Simulation summary

PBEsol ΔSCF on r²SCAN+rVV10 geometries gives a Hf atom (in Cl3Hf; bonded to 3 Cl, and to N and 2 O of the surface) of the adsorbed product of the step N-H* + HfCl4 → N-HfCl3* + HCl on aminated m-HfO₂(001) with 3.8 bridging NH₂/nm² and 3.8 bridging OH/nm² (coverage 0.95 per nm²) (remark: not checked against measurements; the surface is metastable, as it has a lower form; the product may have lower forms; less sure for a transition metal in a compound) a Hf 4f7/2 XPS peak shift in binding energy, referenced to Hf with 4 bonded Cl neighbours in HfCl₄ vapour of -3.33 eV.